Simulation summary

[GGA-PBE] ordered Hf₀.₂₅Zr₀.₇₅Se₂ (space group C2/m, #12), +5.4% shear strain between [100] and [010]: D(E) averaged from about 0.4 eV below to about 0.4 eV above E_F = 0.307 states/eV per atom, total energy per atom referenced to zero strain = 10.56 meV atom⁻¹, shear stress σ_s = 2.674 GPa
[GGA-PBE] CZTSe (space group Aem2, #39): D(E) averaged from about 0.4 eV below to about 0.4 eV above E_F = 0.329 states/eV per atom, relative energy E_rel (reference: I-4 ordering) = 55.11 meV atom⁻¹
[r²SCAN] KOs₂S₆ (space group Fd-3m, #227), at 8 GPa: D(E) averaged from about 0.4 eV below to about 0.4 eV above E_F = 0.689 states/eV per atom
[GGA-PBE] ordered Mo₀.₅W₀.₅N (space group P3m1, #156): D(E) averaged from about 0.4 eV below to about 0.4 eV above E_F = 0.460 states/eV per atom, ΔE relative to the P-6m2 ordered structure (12% unlike pairs) = -1.409 meV atom⁻¹
[GGA-PBEsol] monoclinic cobalt diantimonide, +2.4% uniaxial strain along [100], other dimensions held: D(E) averaged from about 0.4 eV below to about 0.4 eV above E_F = 0.309 states/eV per atom, total energy per atom referenced to zero strain = 7.155 meV atom⁻¹, uniaxial stress (tension positive) = 4.881 GPa
[GGA-PBE] Fe₉Ni₂Pt (space group P4/mmm, #123): D(E) averaged from about 0.4 eV below to about 0.4 eV above E_F = 1.006 states/eV per atom, spin polarisation near the Fermi level = -43.79 %, largest atomic spin magnetic moment = 2.727 Bohr magnetons
[r²SCAN] Pt₃Sn₇ (space group Im-3m, #229): D(E) averaged from about 0.4 eV below to about 0.4 eV above E_F = 0.394 states/eV per atom
[RPBE] As₆B₅In (space group Amm2, #38), at 3 GPa: D(E) averaged from about 0.4 eV below to about 0.4 eV above E_F = 0.112 states/eV per atom
[LDA] TiNbN2 (space group C2/m), +1.6% uniaxial strain along [100], other dimensions held: D(E) averaged from about 0.4 eV below to about 0.4 eV above E_F = 0.430 states/eV per atom, total energy per atom referenced to zero strain = 4.244 meV atom⁻¹, uniaxial stress (tension positive) = 8.671 GPa
[GGA-PBE] Mn2AuIn (space group P4/mmm), +2% biaxial strain in the (110) plane, other dimensions held: D(E) averaged from about 0.4 eV below to about 0.4 eV above E_F = 0.593 states/eV per atom, largest atomic spin magnetic moment = 3.743 Bohr magnetons, total energy per atom referenced to zero strain = 7.853 meV atom⁻¹, average of the two in-plane principal stresses (tension taken as positive) = 3.589 GPa
[LDA] Mn4Ni3Pd (space group Im-3m), at 4 GPa: D(E) averaged from about 0.4 eV below to about 0.4 eV above E_F = 0.897 states/eV per atom, largest atomic spin magnetic moment = 2.982 Bohr magnetons
[GGA-PBEsol] AlC₂V (space group P3m1, #156), -1% uniaxial strain along [0001] (remark: doubtful: the average over energy may be far from the value at the Fermi level itself, and can even change the other way): D(E) averaged from about 0.4 eV below to about 0.4 eV above E_F = 0.362 states/eV per atom, spin polarisation near the Fermi level = 10.88 %
[r²SCAN] Al₆CoRh₃Ru₂ (space group Pmmm, #47): D(E) averaged from about 0.4 eV below to about 0.4 eV above E_F = 0.272 states/eV per atom
[r²SCAN] Co₉MoTa₂ (space group R-3m, #166): D(E) averaged from about 0.4 eV below to about 0.4 eV above E_F = 0.827 states/eV per atom
[GGA-PBEsol] AlAsBSb (space group Pmc2₁, #26), Pm order with 67% unlike pairs: D(E) averaged from about 0.4 eV below to about 0.4 eV above E_F = 0.128 states/eV per atom, ΔE relative to the Pm ordered structure (50% unlike pairs) = -27.38 meV atom⁻¹
[optB88-vdW] ordered W₀.₅Mo₀.₅S₂ (space group Pm, #6): D(E) averaged from about 0.4 eV below to about 0.4 eV above E_F = 0.318 states/eV per atom